Relaxed structures from a DFT study of C on O's site next to Sr on Hf's site in HfO2 (Pca21)

They can include metastable forms and reference structures, such as a clean host or a free molecule. Learned potentials proposed many of the starting structures, and made any amorphous part.

A periodic cell (CHf47O95Sr, charge -1, net moment 1 μB), relaxed in DD-r2SCAN (21.2% exact exchange):
144
Lattice="-5.2256 -10.0338 5.043 -5.2256 5.0169 -10.086 5.2256 -5.0169 -10.086" pbc="T T T"
Hf -0.097 -1.147 -17.854
O -1.528 -4.952 -16.498
O -1.32 0.023 -16.359
O -3.283 -2.968 -15.878
C -0.974 -1.32 -15.904
Sr -0.003 -3.599 -15.167
Hf -2.466 -6.184 -15.124
Hf -2.82 -1.369 -14.799
O -3.92 -5.214 -13.868
O -1.38 -4.895 -13.789
O -3.955 -0.064 -13.77
O -1.322 0.258 -13.817
O -4.378 -2.689 -13.504
O -4.534 -7.88 -13.334
O -1.913 -7.21 -13.317
O -1.888 -2.212 -13.19
O 0.728 -2.797 -13.002
Hf -2.771 -8.862 -12.606
Hf -5.417 -6.223 -12.594
Hf -0.176 -6.152 -12.627
Hf -2.8 -3.938 -12.575
Hf 2.405 -3.842 -12.591
Hf -0.195 -1.123 -12.559
Hf -2.784 1.227 -12.578
O -3.977 -10.183 -11.405
O -1.367 -9.821 -11.363
O 3.831 -4.811 -11.353
O -4.023 -5.223 -11.339
O 1.203 -5.219 -11.302
O -1.392 -4.81 -11.303
O -4.01 -0.197 -11.338
O -1.412 0.216 -11.305
O -3.318 -7.871 -10.769
O -5.951 -7.251 -10.802
O -0.701 -7.168 -10.782
O -3.323 -2.87 -10.783
O -5.92 -2.178 -10.835
O -3.31 2.172 -10.772
O 1.963 -2.91 -10.657
O -0.677 -2.107 -10.686
Hf -2.423 -11.186 -10.112
Hf -5.049 -8.915 -10.051
Hf 0.169 -8.86 -10.104
Hf -2.431 -6.199 -10.058
Hf 2.771 -6.174 -10.095
Hf -5.057 -3.841 -10.055
Hf 0.169 -3.833 -10.067
Hf -2.459 -1.171 -10.067
Hf -5.058 1.162 -10.096
O -3.847 -0.191 -8.856
O -6.442 0.18 -8.865
O -3.849 -10.238 -8.83
O -1.222 -9.807 -8.823
O -3.824 -5.209 -8.819
O 1.397 -5.227 -8.78
O -6.433 -4.836 -8.834
O -1.211 -4.821 -8.802
O 3.984 -4.773 -8.849
O -1.218 0.186 -8.811
O -1.92 -12.19 -8.29
O -4.534 -7.886 -8.265
O 0.686 -7.877 -8.28
O 3.342 -7.199 -8.326
O -7.123 -2.189 -8.325
O -4.526 2.123 -8.28
O -1.927 -7.164 -8.244
O -7.152 -7.122 -8.24
O -4.533 -2.869 -8.247
O 0.697 -2.895 -8.197
O -1.927 -2.154 -8.242
Hf -0.194 -11.213 -7.589
Hf -2.787 -8.868 -7.559
Hf 2.433 -8.889 -7.628
Hf -5.379 -6.177 -7.565
Hf -0.164 -6.183 -7.551
Hf -8 -3.845 -7.577
Hf -0.181 -1.164 -7.551
Hf -2.771 1.155 -7.555
Hf 2.411 -3.865 -7.528
Hf -2.782 -3.841 -7.536
Hf -5.383 -1.146 -7.534
O -3.895 -0.289 -6.378
O 1.155 -10.252 -6.325
O -4.009 -10.219 -6.287
O -1.424 -9.849 -6.303
O -9.226 -5.205 -6.332
O -4.003 -5.217 -6.3
O -6.601 -4.812 -6.317
O -1.398 -4.828 -6.293
O -1.344 0.232 -6.302
O 1.187 -5.224 -6.24
O -3.182 2.266 -5.881
O -5.903 -7.177 -5.769
O -0.686 -7.187 -5.754
O -8.537 -2.862 -5.771
O -0.706 -12.176 -5.748
O -3.307 -7.882 -5.741
O -3.287 -2.891 -5.696
O 1.924 -2.89 -5.724
O -5.92 -2.158 -5.73
O -0.712 -2.125 -5.742
Hf 0.173 -13.86 -5.083
Hf 0.133 -8.923 -5.083
Hf -7.63 -6.178 -5.062
Hf -2.46 -11.218 -5.021
Hf -5.064 -8.865 -5.02
Hf -2.446 -6.188 -5.043
Hf -5.053 -3.836 -5.033
Hf 0.128 -3.799 -5.028
Hf -2.493 -1.112 -5.038
O -3.841 -10.24 -3.773
O -1.229 -9.837 -3.769
O -9.011 -5.171 -3.846
O -3.834 -5.229 -3.785
O -6.43 -4.831 -3.791
O -1.257 -4.812 -3.786
O -1.228 0.21 -3.796
O -3.825 -0.223 -3.712
O -7.102 -7.185 -3.277
O -1.941 -12.19 -3.182
O -4.509 -7.886 -3.219
O -1.887 -7.197 -3.236
O -4.547 -2.87 -3.205
O 0.699 -2.786 -3.237
O -1.915 -2.153 -3.206
Hf -2.78 -8.883 -2.51
Hf -5.383 -6.186 -2.526
Hf -0.211 -6.151 -2.507
Hf -2.799 -3.83 -2.532
Hf -0.189 -1.133 -2.527
O -3.99 -10.246 -1.262
O -1.388 -9.865 -1.25
O -3.988 -5.206 -1.274
O -1.392 -4.816 -1.276
O -3.292 -7.892 -0.714
O -5.85 -7.121 -0.681
O -3.304 -2.864 -0.698
O -0.682 -2.126 -0.686
Hf -2.448 -11.209 0.01
Hf -5.057 -8.86 -0.004
Hf -2.441 -6.196 -0.007
O -3.826 -10.201 1.239
O -3.843 -5.232 1.234
O -4.531 -7.88 1.825

A periodic cell (CHf47O95Sr, charge +1, net moment 1 μB), relaxed in r2SCAN:
144
Lattice="-5.2462 -10.0603 5.0588 -5.2462 5.0301 -10.1176 5.2462 -5.0301 -10.1176" pbc="T T T"
Sr 0.057 -1.278 -17.659
O -1.46 -4.875 -16.401
O -1.413 0.244 -16.371
O -0.794 -2.231 -15.605
Hf -2.437 -1.16 -15.152
Hf -2.474 -6.225 -15.123
Hf 0.153 -3.879 -15.141
O -3.841 -5.215 -13.894
O -1.223 -4.83 -13.874
O -3.852 -0.189 -13.933
O -1.211 0.209 -13.883
O -4.546 -7.873 -13.362
O -1.889 -7.193 -13.363
O -4.569 -2.888 -13.325
O 0.694 -2.894 -13.327
O -1.985 -2.105 -13.222
Hf 2.453 -3.858 -12.664
Hf -2.733 1.153 -12.701
Hf -2.763 -8.86 -12.625
Hf -5.41 -6.205 -12.623
Hf -0.161 -6.202 -12.635
Hf -2.788 -3.847 -12.613
Hf -0.168 -1.183 -12.638
O 3.862 -4.833 -11.455
O -3.943 -0.292 -11.459
O -1.331 -9.843 -11.39
O -4.034 -5.186 -11.373
O 1.246 -5.23 -11.39
O -1.383 -4.825 -11.365
O -1.39 0.223 -11.359
O -3.851 -10.1 -11.269
O -3.337 -7.784 -10.85
O -3.312 2.189 -10.86
O -5.932 -7.158 -10.801
O -0.688 -7.18 -10.812
O -3.305 -2.88 -10.758
O 1.925 -2.884 -10.83
O -0.687 -2.15 -10.772
O -5.947 -2.129 -10.815
Hf -4.994 1.178 -10.43
Hf 2.801 -6.14 -10.207
Hf -2.459 -11.19 -10.142
Hf -5.062 -8.869 -10.112
Hf 0.182 -8.879 -10.125
Hf -2.451 -6.171 -10.098
Hf 0.182 -3.862 -10.112
Hf -5.08 -3.842 -10.119
Hf -2.436 -1.165 -10.112
O -1.241 -9.861 -8.859
O 1.406 -5.315 -8.852
O 3.921 -4.806 -8.944
O -3.857 0.024 -8.903
O -3.856 -10.275 -8.813
O -3.851 -5.2 -8.843
O -6.468 -4.8 -8.848
O -1.215 -4.804 -8.832
O -1.18 0.174 -8.835
O -6.49 0.315 -8.756
C -6.021 1.637 -8.55
O 3.396 -7.564 -8.465
O -1.94 -12.241 -8.34
O -4.544 -7.887 -8.286
O 0.686 -7.915 -8.271
O -7.167 -7.171 -8.296
O -1.93 -7.181 -8.281
O 0.713 -2.909 -8.296
O -4.537 -2.823 -8.289
O -7.164 -2.09 -8.318
O -1.95 -2.119 -8.25
Hf -0.234 -11.272 -7.591
Hf -2.803 -8.892 -7.576
Hf -5.409 -6.187 -7.599
Hf -0.179 -6.19 -7.581
Hf -2.78 -3.855 -7.586
Hf 2.506 -3.912 -7.591
Hf -8.044 -3.83 -7.603
Hf -0.127 -1.221 -7.59
Hf -5.406 -1.207 -7.514
Hf -2.669 1.083 -7.537
Hf 2.235 -9.009 -7.438
O -9.257 -5.212 -6.363
O -4.035 -10.265 -6.307
O 1.124 -10.29 -6.271
O -1.434 -9.88 -6.312
O -4.013 -5.229 -6.326
O 1.226 -5.227 -6.337
O -6.627 -4.786 -6.336
O -1.396 -4.829 -6.321
O -3.992 -0.207 -6.342
O -1.377 0.167 -6.315
O -3.435 2.237 -5.928
O -0.725 -12.25 -5.782
O 1.855 -7.892 -5.751
O -5.928 -7.17 -5.766
O -3.313 -2.885 -5.758
O -8.574 -2.829 -5.819
O -5.923 -2.162 -5.755
O -0.682 -2.165 -5.751
O -3.321 -7.905 -5.749
O -0.711 -7.188 -5.749
O 1.917 -2.853 -5.745
Hf -5.075 -8.887 -5.07
Hf -2.457 -6.199 -5.065
Hf -7.669 -6.148 -5.104
Hf -5.059 -3.879 -5.054
Hf 0.188 -3.871 -5.062
Hf 0.168 -13.933 -5.039
Hf -2.462 -11.258 -5.043
Hf 0.109 -8.884 -5.006
Hf -2.443 -1.209 -5.047
O -8.942 -5.063 -3.896
O -3.843 -10.268 -3.792
O -1.237 -9.88 -3.777
O -3.829 -5.23 -3.79
O -6.408 -4.88 -3.797
O -1.222 -4.841 -3.796
O -3.833 -0.207 -3.799
O -1.22 0.199 -3.831
O -7.349 -7.208 -3.263
O -1.931 -12.217 -3.202
O -4.587 -7.907 -3.23
O -1.936 -7.207 -3.237
O -4.539 -2.866 -3.242
O 0.693 -2.91 -3.176
O -1.916 -2.163 -3.246
Hf -0.175 -6.225 -2.567
Hf -0.147 -1.149 -2.575
Hf -2.803 -8.912 -2.548
Hf -5.413 -6.206 -2.528
Hf -2.799 -3.849 -2.541
O -4.026 -10.246 -1.273
O -1.412 -9.832 -1.261
O -4.011 -5.248 -1.271
O -1.384 -4.829 -1.266
O -6.002 -7.233 -0.758
O -0.688 -2.12 -0.762
O -3.335 -7.885 -0.726
O -3.325 -2.865 -0.733
Hf -2.444 -11.229 -0.012
Hf -5.076 -8.894 -0.009
Hf -2.484 -6.241 -0.037
O -3.838 -10.248 1.244
O -3.883 -5.27 1.273
O -4.549 -7.895 1.789

A periodic cell (CHf47O95Sr), relaxed in r2SCAN:
144
Lattice="-5.2462 -10.0603 5.0588 -5.2462 5.0301 -10.1176 5.2462 -5.0301 -10.1176" pbc="T T T"
Sr 0.011 -1.294 -17.65
O -1.424 0.255 -16.361
O -1.458 -4.96 -16.348
O -0.775 -2.184 -15.524
Hf 0.137 -3.88 -15.158
Hf -2.492 -6.252 -15.111
Hf -2.441 -1.134 -15.124
O -3.846 -5.216 -13.888
O -1.228 -4.825 -13.858
O -3.859 -0.175 -13.911
O -1.221 0.228 -13.861
O -4.545 -7.87 -13.365
O -1.897 -7.199 -13.34
O -4.563 -2.879 -13.338
O 0.691 -2.894 -13.318
O -2.001 -2.089 -13.187
Hf 2.45 -3.846 -12.666
Hf -2.767 1.165 -12.656
Hf -2.772 -8.875 -12.619
Hf -5.414 -6.201 -12.625
Hf -0.161 -6.203 -12.63
Hf -2.791 -3.846 -12.608
Hf -0.176 -1.186 -12.637
O 3.861 -4.828 -11.454
O -1.34 -9.844 -11.381
O -4.041 -5.185 -11.371
O 1.232 -5.215 -11.394
O -1.393 -4.825 -11.357
O -3.979 -0.275 -11.424
O -3.865 -10.113 -11.269
O -1.4 0.222 -11.345
O -3.344 -7.792 -10.843
O -5.936 -7.159 -10.795
O -0.693 -7.178 -10.801
O -3.31 -2.88 -10.753
O 1.932 -2.879 -10.822
O -5.95 -2.14 -10.824
O -0.685 -2.147 -10.766
O -3.354 2.175 -10.819
Hf -5.09 1.166 -10.345
Hf 2.801 -6.151 -10.208
Hf -2.459 -11.195 -10.132
Hf -5.068 -8.875 -10.107
Hf 0.2 -8.868 -10.1
Hf -2.452 -6.177 -10.096
Hf 0.178 -3.861 -10.112
Hf -5.084 -3.842 -10.113
Hf -2.45 -1.159 -10.106
O -1.225 -9.866 -8.855
O 1.402 -5.304 -8.855
O 3.913 -4.79 -8.943
O -3.835 -0.012 -8.874
O -3.854 -10.27 -8.811
O -3.852 -5.207 -8.841
O -6.465 -4.814 -8.848
O -1.214 -4.811 -8.831
O -6.423 0.243 -8.829
O -1.178 0.174 -8.829
O 3.343 -7.542 -8.628
O -1.928 -12.229 -8.325
O -4.546 -7.89 -8.28
O 0.696 -7.911 -8.262
O -7.182 -7.173 -8.28
O -1.932 -7.185 -8.278
O 0.713 -2.904 -8.295
O -4.538 -2.834 -8.286
O -7.156 -2.127 -8.326
O -1.946 -2.13 -8.252
C -5.988 1.6 -8.346
Hf -0.187 -11.237 -7.583
Hf -2.801 -8.893 -7.574
Hf -5.417 -6.196 -7.595
Hf -0.165 -6.205 -7.586
Hf -2.779 -3.862 -7.586
Hf 2.498 -3.908 -7.596
Hf -8.041 -3.839 -7.601
Hf -0.131 -1.219 -7.59
Hf -5.408 -1.211 -7.515
Hf -2.687 1.081 -7.531
Hf 2.404 -8.934 -7.438
O -9.269 -5.222 -6.362
O -4.034 -10.265 -6.307
O 1.163 -10.264 -6.283
O -1.422 -9.872 -6.315
O -4.016 -5.243 -6.326
O 1.224 -5.225 -6.33
O -6.641 -4.813 -6.335
O -1.398 -4.833 -6.321
O -3.992 -0.227 -6.328
O -1.383 0.168 -6.315
O -3.434 2.227 -5.908
O -0.708 -12.235 -5.776
O -5.941 -7.185 -5.762
O -3.313 -2.896 -5.759
O -8.584 -2.846 -5.823
O 1.911 -2.846 -5.758
O -5.937 -2.208 -5.761
O -0.689 -2.165 -5.759
O -3.319 -7.909 -5.747
O 1.904 -7.877 -5.743
O -0.699 -7.191 -5.749
Hf -5.077 -8.893 -5.065
Hf -7.693 -6.171 -5.096
Hf -2.45 -6.202 -5.065
Hf -5.068 -3.894 -5.059
Hf 0.183 -3.865 -5.065
Hf -2.455 -1.209 -5.05
Hf 0.159 -13.938 -5.04
Hf -2.451 -11.253 -5.047
Hf 0.142 -8.89 -5.031
O -8.959 -5.076 -3.889
O -3.836 -10.266 -3.792
O -1.225 -9.87 -3.785
O -3.833 -5.241 -3.789
O -6.419 -4.885 -3.793
O -1.22 -4.842 -3.802
O -3.84 -0.199 -3.802
O -1.223 0.201 -3.833
O -7.348 -7.211 -3.25
O -4.551 -2.864 -3.267
O -1.923 -2.166 -3.259
O -1.932 -12.209 -3.202
O -4.589 -7.908 -3.228
O -1.938 -7.204 -3.238
O 0.698 -2.884 -3.212
Hf -0.176 -6.222 -2.558
Hf -2.815 -3.848 -2.552
Hf -0.155 -1.15 -2.579
Hf -2.801 -8.906 -2.547
Hf -5.42 -6.205 -2.522
O -4.031 -10.246 -1.272
O -1.419 -9.839 -1.261
O -4.026 -5.249 -1.263
O -1.419 -4.84 -1.283
O -6.006 -7.234 -0.755
O -3.361 -2.841 -0.793
O -0.699 -2.132 -0.793
O -3.338 -7.884 -0.731
Hf -2.45 -11.234 -0.008
Hf -5.076 -8.888 -0.008
Hf -2.488 -6.232 -0.026
O -3.838 -10.238 1.243
O -3.821 -5.225 1.283
O -4.542 -7.876 1.78

A periodic cell (CHf47O95Sr, charge -1, net moment 1 μB), relaxed in r2SCAN:
144
Lattice="-5.2462 -10.0603 5.0588 -5.2462 5.0301 -10.1176 5.2462 -5.0301 -10.1176" pbc="T T T"
Hf -0.101 -1.15 -17.913
O -1.538 -4.965 -16.549
O -1.332 0.032 -16.407
C -0.983 -1.322 -15.957
O -3.294 -2.977 -15.927
Hf -2.477 -6.201 -15.173
Sr -0.004 -3.605 -15.219
Hf -2.829 -1.376 -14.845
O -3.932 -5.232 -13.911
O -1.322 0.264 -13.857
O -1.382 -4.906 -13.831
O -3.965 -0.064 -13.812
O -4.4 -2.699 -13.543
O -4.554 -7.902 -13.374
O -1.922 -7.23 -13.357
O -1.897 -2.219 -13.229
O 0.731 -2.801 -13.044
Hf -0.178 -6.168 -12.668
Hf -2.783 -8.887 -12.648
Hf -5.44 -6.24 -12.636
Hf -2.813 -3.952 -12.616
Hf 2.413 -3.851 -12.633
Hf -0.196 -1.123 -12.6
Hf -2.795 1.231 -12.619
O -3.997 -10.213 -11.439
O -1.376 -9.845 -11.397
O -4.043 -5.238 -11.373
O 3.841 -4.821 -11.387
O -4.029 -0.2 -11.372
O 1.204 -5.234 -11.337
O -1.401 -4.821 -11.337
O -1.422 0.218 -11.338
O -5.941 -2.184 -10.868
O -3.329 -7.891 -10.803
O -5.971 -7.27 -10.834
O -0.701 -7.187 -10.815
O -3.333 -2.878 -10.815
O -3.322 2.178 -10.804
O 1.97 -2.916 -10.691
O -0.678 -2.114 -10.719
Hf -2.431 -11.216 -10.145
Hf -5.068 -8.939 -10.084
Hf 0.171 -8.884 -10.138
Hf -2.439 -6.217 -10.091
Hf 2.783 -6.19 -10.13
Hf -5.075 -3.85 -10.089
Hf 0.169 -3.844 -10.1
Hf -2.468 -1.175 -10.101
Hf -5.077 1.164 -10.131
O -3.858 -10.266 -8.855
O -6.454 -4.847 -8.86
O 4.001 -4.782 -8.876
O -3.857 -0.192 -8.882
O -6.461 0.182 -8.891
O -1.221 -9.831 -8.848
O -3.834 -5.224 -8.845
O 1.406 -5.244 -8.806
O -1.211 -4.831 -8.827
O -1.218 0.188 -8.837
O 3.353 -7.219 -8.351
O -7.153 -2.196 -8.35
O -1.929 -12.223 -8.316
O -4.553 -7.906 -8.29
O 0.688 -7.898 -8.305
O -1.936 -7.184 -8.27
O -7.182 -7.14 -8.265
O -4.553 -2.875 -8.272
O -1.936 -2.16 -8.266
O -4.546 2.128 -8.303
O 0.698 -2.901 -8.223
Hf 2.443 -8.912 -7.655
Hf -0.196 -11.244 -7.615
Hf -2.798 -8.891 -7.585
Hf -5.4 -6.193 -7.591
Hf -0.164 -6.199 -7.576
Hf -8.032 -3.855 -7.603
Hf -2.794 -3.851 -7.562
Hf 2.418 -3.873 -7.555
Hf -0.182 -1.167 -7.577
Hf -5.404 -1.149 -7.559
Hf -2.781 1.158 -7.583
O -3.914 -0.292 -6.396
O 1.155 -10.283 -6.343
O -4.029 -10.248 -6.304
O -1.434 -9.874 -6.321
O -9.267 -5.221 -6.35
O -4.023 -5.233 -6.318
O 1.187 -5.239 -6.259
O -6.631 -4.822 -6.335
O -1.408 -4.84 -6.311
O -1.353 0.235 -6.32
O -3.193 2.272 -5.9
O -0.708 -12.21 -5.766
O -3.318 -7.902 -5.758
O -5.924 -7.196 -5.787
O -0.688 -7.208 -5.772
O -8.568 -2.87 -5.789
O -0.713 -2.132 -5.76
O -3.298 -2.898 -5.713
O 1.933 -2.896 -5.742
O -5.941 -2.162 -5.745
Hf 0.174 -13.897 -5.101
Hf 0.133 -8.948 -5.101
Hf -7.659 -6.194 -5.08
Hf -2.455 -6.204 -5.061
Hf -5.071 -3.846 -5.051
Hf -2.503 -1.114 -5.057
Hf -2.469 -11.248 -5.038
Hf -5.083 -8.888 -5.038
Hf 0.13 -3.809 -5.047
O -9.042 -5.187 -3.856
O -3.851 -10.27 -3.782
O -1.229 -9.861 -3.779
O -3.844 -5.245 -3.794
O -6.45 -4.842 -3.801
O -1.258 -4.822 -3.796
O -1.23 0.212 -3.808
O -3.839 -0.224 -3.725
O -7.131 -7.204 -3.288
O -1.95 -12.222 -3.191
O -4.528 -7.907 -3.229
O -1.897 -7.216 -3.245
O -4.566 -2.877 -3.214
O 0.7 -2.792 -3.247
O -1.926 -2.158 -3.214
Hf -2.791 -8.906 -2.52
Hf -5.404 -6.202 -2.536
Hf -0.213 -6.167 -2.518
Hf -2.811 -3.839 -2.542
Hf -0.191 -1.136 -2.538
O -4.01 -10.274 -1.264
O -1.398 -9.889 -1.252
O -4.008 -5.221 -1.276
O -1.402 -4.827 -1.278
O -3.303 -7.912 -0.716
O -5.872 -7.141 -0.683
O -3.315 -2.87 -0.7
O -0.683 -2.132 -0.688
Hf -2.456 -11.238 0.008
Hf -5.076 -8.883 -0.006
Hf -2.449 -6.212 -0.009
O -3.837 -10.229 1.244
O -3.853 -5.248 1.239
O -4.55 -7.901 1.831
